First-principles data

gas-phase dissociative ionization e⁻ + Ir(hfac)(C2H4)2 → Ir(hfac)(C2H4) + C2H4⁺ + 2 e⁻, hfac: hexafluoroacetylacetonato by B2GP-PLYP-D3(BJ)//ωB97X-D3(BJ) (remark: not checked against measurements) -> thermodynamic threshold (T = 0 K) 12.85 eV
gas-phase ion-pair formation e⁻ + HfCl4(SMe2) → HfCl3(SMe2)⁺ + Cl⁻ + e⁻ by r²SCAN-D4//ωB97X-D3(BJ) (remark: not checked against measurements) -> thermodynamic threshold (T = 0 K) 7.27 eV
gas-phase dissociative ionization e⁻ + Si(OH)(OMe)2 → Si(OH)(OMe) + OCH3⁺ (rearranged) + 2 e⁻ by r²SCAN-D4//ωB97X-D3(BJ) (remark: not checked against measurements) -> thermodynamic threshold (T = 0 K) 10.34 eV
gas-phase dissociative electron attachment e⁻ + GaMe3(NH3) → GaMe3⁻ + NH3 by B2GP-PLYP-D3(BJ)//ωB97X-D3(BJ) (remark: not checked against measurements) -> thermodynamic threshold (T = 0 K) 0.87 eV
gas-phase dissociative ionization e⁻ + RuMeF3 → RuF3⁺ + CH3 + 2 e⁻ by ωB97M-V//ωB97X-D3(BJ) (remark: not checked against measurements; a ground state's spin is unsure) -> thermodynamic threshold (T = 0 K) 12.74 eV
reaction ZrF(g) + e⁻ → Zr⁺(g) + F⁻(g) + e⁻ by PBE0-D3(BJ)//ωB97X-D3(BJ) (remark: not checked against measurements; a ground state's spin is unsure; an atom's spin-orbit lowering may be too small) -> thermodynamic threshold (T = 0 K) 9.38 eV
gas-phase dissociative ionization e⁻ + SnH3(NHMe) → SnH2(NHMe) + H⁺ + 2 e⁻ by PBE0-D3(BJ)//ωB97X-D3(BJ) (remark: not checked against measurements) -> thermodynamic threshold (T = 0 K) 16.53 eV
Nb–O bond scission on electron attachment to gas-phase NbO giving Nb⁻ and neutral O by ωB97M-V//ωB97X-D3(BJ) (remark: not checked against measurements; an atom's spin-orbit lowering may be too small) -> thermodynamic threshold (T = 0 K) 6.67 eV
gas-phase ion-pair dissociation e⁻ + C6HF5 → C6F5⁺ + H⁻ + e⁻, parent molecule: pentafluorobenzene by PBE0-D3(BJ)//ωB97X-D3(BJ) (remark: not checked against measurements; a ground state's spin is unsure) -> thermodynamic threshold (T = 0 K) 13.85 eV
dissociative ionization of gas-phase GaF3(CO) by electron impact to give GaF2(CO)⁺ + F + 2e⁻ by CCSD(T)//ωB97X-D3(BJ) (remark: not checked against measurements) -> thermodynamic threshold (T = 0 K) 13.62 eV
the gas-phase dissociative ionization e⁻ + FeCpH → FeH⁺ + Cp + 2 e⁻ by CCSD(T)//ωB97X-D3(BJ) (remark: not checked against measurements) -> thermodynamic threshold (T = 0 K) 11.47 eV
the gas-phase dissociative electron attachment e⁻ + TaCl3Br → TaCl2Br + Cl⁻ by ωB97M-V//ωB97X-D3(BJ) (remark: not checked against measurements; a ground state's spin is unsure) -> thermodynamic threshold (T = 0 K) 0.86 eV
the gas-phase dissociative electron attachment e⁻ + Ga(MeCp)Me2 → GaMe2⁻ + MeCp by r²SCAN-D4//ωB97X-D3(BJ) (remark: not checked against measurements) -> thermodynamic threshold (T = 0 K) 1.87 eV
gas-phase dissociative ionization e⁻ + ZrEtCl → ZrCl⁺ + C2H5 + 2 e⁻ by B2GP-PLYP-D3(BJ)//ωB97X-D3(BJ) (remark: not checked against measurements; a ground state's spin is unsure) -> thermodynamic threshold (T = 0 K) 9.47 eV
gas-phase dissociative ionization e⁻ + Mo(CO)4(SMe2) → Mo(CO)3(SMe2)⁺ + CO + 2 e⁻ by ωB97M-V//ωB97X-D3(BJ) (remark: not checked against measurements; far from the other functionals) -> thermodynamic threshold (T = 0 K) 8.41 eV
the gas-phase dissociative electron attachment e⁻ + SiMe3(OtBu) → SiMe2(OtBu)⁻ + CH3 by PBE0-D3(BJ)//ωB97X-D3(BJ) (remark: not checked against measurements) -> thermodynamic threshold (T = 0 K) 2.95 eV